Relaxed structures from a DFT study of interstitial Pt in GaN (P63mc)

They can include metastable forms, forms that only their symmetry keeps from distorting, and reference structures, such as a clean host or a free molecule. Many lattices were held, and may come from another functional. Learned potentials proposed many of the starting structures, and made any amorphous part.

A supercell with the defect (78 Ga, 78 N and 1 Pt atoms, charge +1, net moment 1 μB), relaxed in HSE06:
157
Lattice="11.1438 -2.7574 5.1846 -1.592 -8.2721 10.3692 6.3679 -5.5148 -10.3692" pbc="T T T"
N 7.951 -6.439 -8.405
Ga 6.358 -7.357 -7.771
N 6.37 -7.36 -5.823
N 9.55 -7.352 -5.822
N 12.73 -7.351 -5.821
N 4.801 -4.599 -5.809
Ga 6.369 -9.194 -5.185
Ga 4.783 -6.442 -5.186
Ga 7.955 -6.434 -5.192
Ga 11.137 -6.429 -5.191
N 6.376 -9.201 -3.232
N 9.561 -9.188 -3.245
N 12.732 -9.196 -3.235
N 4.799 -6.464 -3.23
N 7.959 -6.432 -3.243
N 11.149 -6.434 -3.237
N 3.295 -3.734 -3.242
N 6.412 -3.677 -3.224
N 15.882 -9.173 -3.135
Ga 4.791 -10.117 -2.591
Ga 7.978 -10.092 -2.592
Ga 11.141 -10.104 -2.593
Ga 14.299 -10.119 -2.551
Ga 6.387 -7.37 -2.592
Ga 9.543 -7.358 -2.633
Ga 12.75 -7.358 -2.623
Ga 15.92 -7.328 -2.56
Ga 4.863 -4.642 -2.587
Ga 7.989 -4.603 -2.593
N 9.51 -7.377 -0.691
N 12.768 -7.374 -0.679
N 11.134 -4.586 -0.68
N 6.361 -12.871 -0.638
N 4.779 -10.118 -0.641
N 7.954 -10.118 -0.641
N 11.141 -10.104 -0.638
N 14.326 -10.121 -0.613
N 3.192 -7.358 -0.639
N 6.367 -7.359 -0.637
N 4.783 -4.604 -0.637
N 7.961 -4.597 -0.634
N 3.204 -1.834 -0.601
Ga 11.124 -6.497 -0.149
Ga 14.328 -11.959 0.007
Ga 4.773 -11.946 0.011
Ga 7.962 -11.95 0.002
Ga 11.142 -11.942 -0.003
Ga 3.193 -9.195 -0.003
Ga 6.369 -9.196 0
Ga 9.541 -9.199 -0.004
Ga 12.737 -9.198 -0.002
Ga 4.781 -6.442 0.006
Ga 7.956 -6.437 -0.009
Ga 14.354 -6.445 -0.027
Ga 3.198 -3.684 0.017
Ga 6.366 -3.675 -0.001
Ga 1.603 -0.905 0.024
N 11.104 -6.835 1.795
N 11.124 -11.943 1.949
N 3.196 -9.19 1.944
N 9.515 -9.243 1.949
Pt 12.3 -5.293 1.904
N 6.293 -3.662 1.95
N 9.326 -3.547 1.944
N 9.538 -14.698 1.969
N 4.773 -11.952 1.957
N 7.944 -11.968 1.951
N 14.338 -11.982 1.957
N 12.768 -9.282 1.953
N 6.363 -9.194 1.952
N 1.604 -6.435 1.958
N 4.771 -6.436 1.957
N 7.951 -6.426 1.956
N 3.161 -3.673 1.958
Ga 6.359 -12.875 2.598
Ga 9.54 -12.864 2.597
Ga 12.713 -12.834 2.593
Ga 14.371 -10.164 2.595
Ga 4.778 -10.113 2.593
Ga 7.934 -10.141 2.59
Ga 11.124 -10.121 2.591
Ga 3.186 -7.361 2.598
Ga 6.353 -7.363 2.594
Ga 9.486 -7.432 2.604
Ga 1.581 -4.598 2.597
Ga 4.731 -4.602 2.596
Ga 7.82 -4.596 2.605
Ga 3.174 -1.838 2.6
Ga 6.344 -1.828 2.599
Ga 12.864 -7.544 2.683
Ga 10.626 -4.289 2.979
N 6.372 -12.87 4.544
N 9.551 -12.862 4.547
N 12.733 -12.852 4.544
N 1.63 -10.123 4.505
N 4.792 -10.113 4.545
N 7.96 -10.111 4.54
N 11.143 -10.101 4.544
N 6.369 -7.35 4.547
N 9.543 -7.345 4.544
N 1.59 -4.593 4.542
N 4.762 -4.601 4.543
N 14.312 -15.613 4.557
N 3.186 -7.357 4.55
N 12.742 -7.371 4.585
N 7.938 -4.587 4.559
N 11.039 -4.535 4.758
Ga 12.716 -14.682 5.183
Ga 4.794 -11.946 5.192
Ga 7.957 -11.946 5.178
Ga 11.139 -11.94 5.18
Ga 3.203 -9.195 5.176
Ga 6.377 -9.189 5.184
Ga 9.546 -9.194 5.181
Ga 12.743 -9.221 5.209
Ga 11.132 -6.453 5.205
Ga 1.6 -6.425 5.182
Ga 4.775 -6.435 5.187
Ga 7.95 -6.43 5.199
Ga 3.176 -3.677 5.178
Ga 6.333 -3.674 5.19
Ga 9.429 -3.608 5.342
N 0.329 -8.992 6.998
N 12.743 -14.703 7.125
N 7.966 -11.94 7.127
N 11.154 -11.939 7.132
N 3.291 -9.176 7.133
N 6.405 -9.181 7.137
N 9.555 -9.182 7.127
N 1.627 -6.394 7.135
N 4.791 -6.424 7.139
N 7.963 -6.426 7.146
N 11.135 -6.439 7.145
Ga 9.553 -12.859 7.739
Ga 12.751 -12.867 7.746
Ga 11.146 -10.092 7.749
Ga 4.849 -10.115 7.784
Ga 7.98 -10.108 7.775
Ga 9.546 -7.353 7.785
Ga 0.043 -7.283 7.788
Ga 3.205 -7.335 7.774
Ga 6.374 -7.348 7.778
Ga 1.814 -10.108 7.858
N 4.782 -10.11 9.737
N 7.96 -10.106 9.734
N 11.146 -10.067 9.688
N 3.184 -7.353 9.729
N 9.55 -7.354 9.735
N 6.365 -7.348 9.73
Ga 11.195 -11.904 10.238
Ga 7.96 -11.946 10.351
Ga 3.208 -9.175 10.4
Ga 6.368 -9.18 10.366
Ga 9.554 -9.19 10.363
N 9.549 -9.207 12.326
N 6.316 -9.141 12.319
Ga 7.89 -9.991 12.972
